r2SCAN with HSE06 band edges run on film of V5Si3 on SiGe(001) finished: Schottky barrier to the conduction band = 0.68 eV, Schottky barrier to the valence band = 0.36 eV